Calculated properties

Calculations on Ba4ZnTiTa2O12 (P4/mmm) with r²SCAN yield a crystallographic density Dx of 7.51 g/cm3, a ΔE vs. competing phases of 18 meV atom⁻¹ and an atomisation energy per atom of 6.38 eV atom⁻¹.
With r²SCAN, we obtain for DyMg4CuAg4 (P4mm) a formation energy from the elements of -0.20 eV atom⁻¹.
With r²SCAN, we obtain for TmCuNiMnO6 (R3) (remark: 4f moments left out) a total magnetic moment per atom of 0.30 μ_B/atom.
With r²SCAN, we obtain for Ca3(PO4)2 (R-3) a crystallographic density Dx of 3.48 g/cm3, a ΔE vs. competing phases of 15 meV atom⁻¹ and an atomisation energy per atom of 5.87 eV atom⁻¹. In the lab, Ca3(PO4)2 (phase not stated) shows a cohesive energy of 7278 kJ/mol (298.15 K, enthalpy of atomisation at 298 K). In the lab, Ca3(PO4)2 (whitlockite, R3c) shows a density of 3.12 g/cm³ (single crystal, natural crystal, minor Fe, Mg, Mn for Ca).
Calculations on AcPdAu (P6_3/mmc) with r²SCAN yield a formation energy from the elements of -0.89 eV atom⁻¹.
Calculations on Li2PdPt (R-3m) with optB86b-vdW yield a total magnetic moment per atom of 0.00 μ_B/atom.
With r²SCAN, we obtain for YAuO3 (Pnma) a formation energy from the elements of -1.98 eV atom⁻¹.
Calculations on LiSb (P4/mmm) with r²SCAN yield a transparency bandwidth above the lowest plasmon energy of 0.00 eV, a hyperbolic bandwidth of 1.66 eV, a CIELAB chroma of 3, a CIE 1976 lightness (L*) of 86, an a* value of -3 and a b* (yellowness/blueness) of 2.